the reaction IrCp(CO)2* → Ir(cyclo[CCHCHCHCH])(CO)2* + H* on Ir(211) by harmonic transition-state theory on RPBE//rev-vdW-DF2 (remark: an adsorbate's ring lies on the surface, and has nearly left its metal; it probably has a faster way to split) -> log10 of the reverse reaction rate per site in s⁻¹ at unit coverages and 300 °C 0.9
ordered Hf$_{0.5}$Zr$_{0.5}$O$_2$ in Pc, monoclinic, strontium-vacancy pair (Sr$_\text{Hf}$–V$_\text{O}$), polar orthorhombic phase, Hf and Zr in alternate (001) planes, charge +1, spin 1/2, on the O site with 2 Hf and 1 Zr at a mean 2.11 Å, about C1 symmetry, nucleus: Zr with 7 O at 2.07 to 2.26 Å, 2.07 Å from the atom with the most spin by PBEsol on HSE06 geometries (remark: this charge is never the stable one) -> ⁹¹Zr quadrupole coupling constant C$_Q$ -26.5 MHz, integrated spin magnetization in the atom's Voronoi volume -0.004 electrons
aqueous cleavage of the Si-O bond of Si(OSi(OH)3)F2-OSi(OH)3 (a cluster model of SiO2) by acid hydrolysis with H3O⁺, 3 additional explicit H₂O, etchant at 1 mol L⁻¹, associative reaction path by r2SCAN-D4/SMD//B3LYP-D4 (remark: this method missed its lab check; probably too high, as the hydronium must stay beside the bond) -> complexation free energy at 25 °C (reactant complex minus separated reactants) 17.6 kJ mol⁻¹, relative Gibbs energy of TS1 (Si-O formation, 25 °C, separated reactants taken as zero) 52.7 kJ mol⁻¹, G(first intermediate, adduct) − G(separated reactants) at 25 °C 50.0 kJ mol⁻¹, ΔG‡(TS2, H transfer) measured from the separated reactants at 25 °C 71.3 kJ mol⁻¹, ΔG of the second intermediate vs. separated reactants (adduct, 25 °C) 69.5 kJ mol⁻¹, free energy of the third activated complex (H transfer) relative to the sum of the individual reactant free energies at 25 °C 70.7 kJ mol⁻¹
amorphous InGaZnO$_4$ surface model (OH coverage = 6.9 nm⁻²), band of the O-H stretch of weakly hydrogen-bonded OH bonded to Ga and In (one mode per cell) at the reacting site after the step O-H* + SiH3(NiPr2) → O-SiH3* + HNiPr2, in-plane cell area of 1.2 nm² by r2SCAN+rVV10 (remark: not checked against measurements; one small patch, and a learned potential made the glass; the product may have lower forms) -> absolute IR intensity A per cell (E-field perpendicular to the surface) 43 km/mol
monoclinic HfO2 in P21/c, Sc on Hf's site next to Zr on Hf's site, charge 0, spin 1/2, about C1 symmetry, nucleus: Hf with 7 O at 2.03 to 2.21 Å, 2.14 Å from the atom with the most spin by PBEsol on HSE06 geometries (remark: the isotropic part lacks core polarization) -> isotropic component of the ¹⁷⁷Hf hyperfine tensor -13.0 MHz, axial part (A∥ − A$_{iso}$)/2 of the ¹⁷⁷Hf hyperfine tensor -0.40 MHz
cubic SrTiO3 (Pm-3m) with Mo on 6.25% of the Ti sites (1.0×10²¹ cm⁻³), periodic array of neutral dopants, at the undoped r2SCAN lattice, site symmetry m-3m, no spin-orbit coupling by TASK on r2SCAN geometries (remark: not checked against measurements; another form is close in energy, and other methods may prefer it; its carriers are neither clearly free nor bound) -> change in VBM energy due to doping, with the host atom cores as reference -0.055 eV, retained spectral weight at the valence band maximum (VBM) 99 %, Mo contribution to the valence band maximum 0.0 %, difference in valence band edge energy between spin channels (minority minus majority) -0.008 eV
amorphous oxide of In and Ga in the atomic ratio 1:2, Ga atom (bonded to 4 O; 3.76 Å from the defect) at interstitial H (charge -1; as H on metal; nearest metals Ga at 1.7 Å, In at 2.1 Å, Ga at 2.5 Å, Ga at 3.1 Å and Ga at 3.4 Å) by r²SCAN (remark: not checked against measurements; a learned potential made the glass; usually not the lowest form at this charge; without the cell's charged background, about 0.2 eV higher per unit of positive charge; with the core hole its sign may differ) -> Ga 1s XPS binding energy shift (initial-state approximation) referenced to the mean of all Ga sites in the defect-free film 0.14 eV, Ga 1s binding energy shift in the initial-state approximation, relative to the same atom without the defect -0.03 eV
luzonite Ga3AlAs4 in P-43m, Sn on As's site, an ordered alloy by r2SCAN with HSE06 band edges (remark: unreliable, as a larger cell changes the relaxation energy greatly; this method missed its lab check on levels) -> relaxation energy for electron capture in charge state 0 0.21 eV, mean phonon energy E$_{ph}$ for capture of an electron by the 0 charge state 32 meV
Cl/Si(100)-(2×1) with Cl-Si-Si-Cl dimers, etch step FNO(g) → F (held as an anion, near the surface but with no covalent bond to it) + NO (near the surface, with no covalent bond to it), with none of the surface's bonds parted, where the NO is held as a cation (the first reaction of FNO near the Si-Si back bond of (*Si)2(*SiCl)SiCl), simulation cell of 1.18 nm² by r2SCAN+rVV10 (remark: the saddle may be that of another motion) -> fluorine–nitrogen separation in the transition state for the bond that breaks 1.71 Å
α-cristobalite SiO$_2$(101) surface with 4.9 single silanol groups per nm², band of the antisymmetric C-H stretch of CH3 bonded to O (4 modes per cell) at the reacting site after the step O-Hf(OMe)3* → O-HfH(OMe)2* + H2C=O (earlier: Hf(OMe)4 monomer binds at O-H and loses OMe as MeOH), in-plane cell area of 1.6 nm² by r2SCAN+rVV10 (remark: the product may have lower forms) -> mean bond distance of the stretching bonds 1.094 Å, Cartesian force constant of the bonded pair projected onto the bond axis 29.6 eV/Å²
Al$_{0.67}$Sc$_{0.33}$N in the layered hexagonal phase constrained to stay flat, with P replacing 2.08% of the anions, 0 GPa, Al$_{32}$Sc$_{16}$PN$_{47}$ quasirandom supercell, single configuration by r2SCAN+rVV10 (remark: not checked against measurements) -> lattice parameter a 3.437 Å, c 4.336 Å
Rh at the Cu Σ3 (111)[1$\bar{1}$0] symmetric tilt GB (fcc), one segregated atom for every 0.66 nm² of boundary by r²SCAN (remark: only its sign was checked against measurements) -> Δ(2γ_int) per solute atom in the Rice-Wang model, solute at its most stable site on either fracture surface (negative = embrittling) 0.07 eV, solute-induced change in work of separation, with the solute at its most stable site on either fracture surface 0.02 J/m^2